DFT results

r2SCAN+U run on Ra2NbVO6 in I4/mmm finished: modulus of the V atomic spin moment with SO coupling = 1.53 μ_B
r2SCAN run on Fe2PtAu in P4/mmm finished: modulus of the Fe atomic spin moment with SO coupling = 3.22 μ_B, modulus of the Pt atomic spin moment with SO coupling = 0.39 μ_B, net spin magnetisation including spin-orbit coupling = 6.62 μB per formula unit
r2SCAN+U run on triclinic KAg₂UCl₈ in No. 2 finished: modulus of the U atomic spin moment with SO coupling = 1.05 μ_B, net spin magnetisation including spin-orbit coupling = 0.94 μB per formula unit
r2SCAN+U run on LiNbO3-type LiUO₃ finished: modulus of the U atomic spin moment with SO coupling = 0.86 μ_B
r2SCAN+U+rVV10 run on tetragonal Fr₂MnCl₄ in No. 139 finished: modulus of the Mn atomic spin moment with SO coupling = 4.47 μ_B
r2SCAN+U run on orthorhombic Ba₂BiCoO₅ in No. 36 finished: modulus of the Co atomic spin moment with SO coupling = 2.74 μ_B
r2SCAN run on orthorhombic TaMnB₂ in No. 62 finished: modulus of the Mn atomic spin moment with SO coupling = 1.60 μ_B
r2SCAN+U run on orthorhombic Sr₂PbNiO₅ in No. 36 finished: modulus of the Ni atomic spin moment with SO coupling = 1.62 μ_B
r2SCAN+rVV10 run on Tl3Bi2MnTe6 in C2/m finished: modulus of the Mn atomic spin moment with SO coupling = 4.33 μ_B, net spin magnetisation including spin-orbit coupling = 4.36 μB per formula unit
r2SCAN run on Am6VO12 in R-3 finished: modulus of the Am atomic spin moment with SO coupling = 4.92 μ_B, modulus of the V atomic spin moment with SO coupling = 0.75 μ_B, net spin magnetisation including spin-orbit coupling = 34.00 μB per formula unit
r2SCAN+U run on cubic Pb₂CrTaO₆ in No. 225 finished: modulus of the Cr atomic spin moment with SO coupling = 2.40 μ_B
r2SCAN run on monoclinic Ta₅Cr in No. 12 finished: modulus of the Cr atomic spin moment with SO coupling = 0.64 μ_B
r2SCAN+rVV10 run on orthorhombic Fr₂Pa₂S₅ in No. 64 finished: modulus of the Pa atomic spin moment with SO coupling = 0.71 μ_B, net spin magnetisation including spin-orbit coupling = 1.84 μB per formula unit
r2SCAN+U run on trigonal U₂NpO₆ in No. 164 finished: modulus of the U atomic spin moment with SO coupling = 1.59 μ_B, modulus of the Np atomic spin moment with SO coupling = 2.59 μ_B, net spin magnetisation including spin-orbit coupling = 6.65 μB per formula unit
r2SCAN+rVV10 run on Zr4TiTe8 in C2/m finished: modulus of the Ti atomic spin moment with SO coupling = 0.85 μ_B
r2SCAN+U run on monoclinic Gd₃Fe₄AmO₁₂ in No. 6 finished: modulus of the Gd atomic spin moment with SO coupling = 6.82 μ_B, modulus of the Fe atomic spin moment with SO coupling = 3.92 μ_B, modulus of the Am atomic spin moment with SO coupling = 5.16 μ_B, net spin magnetisation including spin-orbit coupling = 1.14 μB per formula unit